Simulation summary

formula, space group, system, method, density of states within about 0.4 eV of the Fermi level [states/eV per atom]
Co3Ni2Si10, C2/m, -3% uniaxial strain along [100], r2SCAN+rVV10, 0.202